Calculated properties

## In-Ga-Zn oxide (amorphous, 10:1:1 metal atomic ratio), O atom (of a hydroxyl; neighbours In at 2.13 Å (which has 6 O), In at 2.25 Å (6 O), In at 2.34 Å (6 O); H at 1.008 Å; 1.01 Å from the defect) at interstitial H (charge +1; as a hydroxyl; nearest metals Zn at 2.2 Å, In at 2.6 Å, In at 2.7 Å, In at 2.8 Å and In at 2.9 Å)
HSE06 ΔSCF on r²SCAN geometries results
remark: a learned potential made the glass; without the cell's charged background, about 0.2 eV higher per unit of positive charge
EB(O 1s) − ⟨EB(O 1s, defect-free film)⟩: 1.49 eV

## gas-phase dissociation HfCpH3 → HfH3 + Cp
PBE0-D3(BJ)//ωB97X-D3(BJ) results
remark: not checked against measurements
BDE at 0 K: 4.87 eV

## reaction W(CO)2(N2)(g) + e⁻ → W(CO)2(g) + N2⁺(g) + 2e⁻
CCSD(T)//ωB97X-D3(BJ) results
remark: not checked against measurements; some of this molecule's thresholds have a large triples correction
minimum energy thermochemically required for the reaction at 0 K: 16.88 eV

## Ta,N-codoped polar orthorhombic Hf0.5Zr0.5O2 (Pca2₁) with Ta on 3.12% of cation sites and N on 1.56% of anion sites, stress-free, one quasi-random Zr16Hf15TaO63N cell, uniform polarization reversal with oxygen crossing the cation planes, through Pbcm
DFT (r2SCAN) results
remark: the same calculation in r2SCAN+rVV10 missed its lab check; real films switch at far lower fields
intrinsic coercive field from the maximum slope of the switching path, forward: 17.0 MV/cm
intrinsic coercive field from max. dE/dP along the path, backward switching: 16.7 MV/cm

## clean copper (111) surface, tetraisopropoxohafnium adsorbed on a full inhibitor layer of aniline (bound by aniline → C6H6N* + ½ H2; 5.4 per nm²), 1.48 nm² cell
transition-state theory on optB88-vdW//r²SCAN+rVV10 results
remark: not checked against measurements; with estimated vibrations
log10 k_des (k_des in s⁻¹) for desorption of the intact molecule at 150 °C: 8.1
log10 k_des (k_des in s⁻¹) for desorption of the intact molecule at 250 °C: 10.3
log10 k_des (k_des in s⁻¹) for desorption of the intact molecule at 350 °C: 11.9

## Al3Sc in Pm-3m, F at a vacancy trap on the Al sublattice, F next to 1 Al and 2 Sc, including the vacancy's formation, F taken from HF with release of H2, removed Al referred to the pure element
DFT (r2SCAN) results
remark: not checked against measurements
E_sol (no ZPE): 1.05 eV
E_sol (with ZPE): 0.98 eV

## SiHN(CH3)2 adsorbed on W(110)
RPBE//rev-vdW-DF2 results
remark: the same calculation in rev-vdW-DF2 missed its lab check
formation energy relative to CH4(g), NH3(g), SiH4(g) and H2(g): 0.81 eV

## electron-attachment-induced fragmentation of gaseous Se(SH) into SH⁻ and a neutral selenium atom
ωB97M-V//ωB97X-D3(BJ) results
remark: not checked against measurements
minimum energy thermochemically required for the reaction at 0 K: 0.42 eV